Simulation summary

Within PBE0-D3(BJ)//ωB97X-D3(BJ), the gas-phase dissociative ionization e⁻ + MgEt(OH) → Mg(OH)⁺ + C2H5 + 2 e⁻ (remark: not checked against measurements) is found to have a thermochemical threshold at 0 K of 9.79 eV. Within RPBE//PBE0-D3(BJ), the gas-phase reaction Si(CH3)3(N(CH3)2) → Si(CH2)(CH3)(N(CH3)2) + CH4 (remark: not checked against measurements) is found to have a reaction enthalpy at 298 K of 161.5 kJ mol⁻¹. Within HSE06 hybrid DFT, vacant O site near the boundary between non-crystalline Al2O3 and non-crystalline InGaZn4O7 (distance to interface 2 = 5.1 Å, in a-Al2O3, Al coordination number 3) (remark: one site in one model; one charge is only metastable; this method missed its lab check; includes rebonding) is found to have a charge transition level above the a-InGaZn4O7 VBM for 0 → +1, at the fixed geometry of the initial charge state of 1.50 eV, a Franck-Condon relaxation energy in charge state +1 after the vertical transition from 0 of 1.95 eV and a total mass-weighted displacement, +1/0 of 4.6 amu^½ Å. Rh on Ga's site in InGaZnO4 (P2/m) (with its cations ordered, net spin 2 μB at charge 0 and 1 μB at charge -1) was studied in DD-r²SCAN, where its offset ΔQ of the potential energy curve minima for charge states 0 and -1 equals 3.50 amu^½ Å and its largest atomic displacement between the 0 and -1 charge states equals 0.21 Å. The etch step (*O)SiF3 + CF4(g) → *OCF3 + SiF4(g) (CF4 breaking the last Si-O back bond; once the site has reacted with 1 HF) on amorphous SiO2 with 4.1 F per nm² (at the Si that starts bonded to F at 1.56, F at 1.57, F at 1.57 and O at 1.61 Å, whose 1.61 Å bond breaks, 1.45 nm² cell) was studied in transition-state theory on HSE06-D3(BJ)//r²SCAN+rVV10 with a CCSD(T) cluster correction (remark: r2SCAN+rVV10 missed its lab check on barriers; one patch of a glass that a learned potential made; one site of one small amorphous model; the surface is metastable, as it has a lower form), where its log base 10 of the number of barrier crossings per second per open site from the gas at 25 °C and 1 Torr equals -54.5, its log base 10 of the number of barrier crossings per second per open site from the gas at 250 °C and 1 Torr equals -30.5, its log base 10 of the number of barrier crossings per second per open site from the gas at 600 °C and 1 Torr equals -17.5 and its base-10 logarithm of the first-order rate constant in s⁻¹ for reaction of the adsorbed reactant at 25 °C equals -45.3. Cd:Hf0.5Zr0.5O2 in the antipolar Pbca phase, 9.38 cation% Cd, with compensating V_O on 4.69% of O sites (stress-free, Zr15Hf14Cd3O61 SQS supercell, one configuration) was studied in DFT (PBEsol) (remark: not checked against measurements; the polar phase is strongly distorted; a more distorted form of the stress-free polar phase is lower), where its relative energy with respect to the ferroelectric Pca2_1 phase equals -25.2 meV per formula unit. Within PBE0-D3(BJ), the gas-phase reaction FeI2 → FeI + I (remark: a ground state's spin is unsure) is found to have a DH_298 (bond dissociation enthalpy) of 332.1 kJ mol⁻¹ and a reaction entropy at 298 K and 1 bar of 123 J/(mol K). Within r²SCAN+rVV10, the reaction MoOF4 → MoOF3* + F* at a full inhibitor layer of bis(dimethylamino)dimethylsilane (bound by SiMe2(NMe2)2 + H* → SiC4H12N* + C2H7N; 1.8 per nm²) on amorphous Al2O3 with 7.2×10¹⁴ OH/cm² (in-plane cell area 1.11 nm²) (remark: not checked against measurements; one patch of a glass that a learned potential made; the slab has a lower form) is found to have a reaction energy from the separated reactants to the adsorbed products of -1.61 eV. the Sn(CF3) + H channel of gas-phase SnH(CF3) dissociation was studied in PBE0-D3(BJ)//ωB97X-D3(BJ) (remark: not checked against measurements), where its BDE(0 K) equals 2.49 eV. The reaction [C5H7O2]* + Hf(NEtMe)4 → NEtMe* + [C5H7O2]Hf(NEtMe)3* (Hf(NEtMe)4 = tetrakis(ethylmethylamido)hafnium) at a full inhibitor layer of acetylacetone (enol) (bound by Hacac + OH* → C5H7O2* + H2O; 3.3 per nm²), less one molecule per cell, on amorphous HfO2 with 6.7 OH per nm² (1.19 nm² cell) was studied in ωB97M-V//r²SCAN+rVV10 (remark: not checked against measurements; crowded by its periodic images; from a constrained structure, not a true saddle; one patch of a glass that a learned potential made), where its activation barrier from the adsorbed state equals 2.28 eV. the gas-phase dissociative ionization e⁻ + C2F3 → CF2 + CF⁺ + 2 e⁻ (parent molecule: trifluorovinyl radical) was studied in PBE0-D3(BJ)//ωB97X-D3(BJ) (remark: not checked against measurements), where its thermochemical threshold at 0 K equals 12.57 eV. A Ga atom (bonded to 5 O; 3.87 Å from the defect) at an O vacancy (charge +2; the missing O was bonded to 1 In and 2 Ga; nearest metals In at 1.8 Å, Ga at 1.9 Å, Ga at 2.2 Å, Ga at 3.5 Å and Zn at 3.7 Å) in amorphous In-Ga-Zn oxide (In:Ga:Zn = 1:2:1) was studied in r2SCAN meta-GGA (remark: not checked against measurements; a learned potential made the glass; includes a lasting rearrangement of the glass; without the cell's charged background, about 0.2 eV higher per unit of positive charge; with the core hole its sign may differ), where its initial-state Ga 1s core-level binding energy shift relative to the Ga average in the defect-free film equals -0.21 eV and its initial-state ΔBE(Ga 1s) vs. the same atom without the defect equals 0.08 eV.